Simulation summary

1. clean TiN(100), reaction Ru(tmm)(CO)3 → Ru(tmm)(CO)2* + CO* (Ru(tmm)(CO)3 = tricarbonyl(trimethylenemethane)ruthenium) at a full inhibitor layer of acetone (bound by acetone → C3H5O* + ½ H2; 3.4 per nm²), 1.78 nm² periodic slab, gas held at 10 Pa: transition-state theory on optB88-vdW//r2SCAN+rVV10 (remark: not checked against measurements; from a constrained structure, not a true saddle; its electronic state is in doubt; other bonds change too; with estimated vibrations) log10 kr (reverse reaction, kr in s⁻¹) at 250 °C 6.8
2. bare W(110), reaction [C6H5O3P]H* + MoCl5 → [C6H5O3P]MoCl4* + HCl at a full inhibitor layer of phenylphosphonic acid (bound by PhPO3H2 → PC6H6O3* + ½ H2; 2.0 per nm²), 1.48 nm² cell, gas at 10 Pa: transition-state theory on rev-vdW-DF2//r2SCAN+rVV10 (remark: not checked against measurements; with estimated vibrations) log10 kr (reverse reaction, kr in s⁻¹) at 400 °C 12.0, log10 of the reaction probability per impingement at T = 400 °C 0.0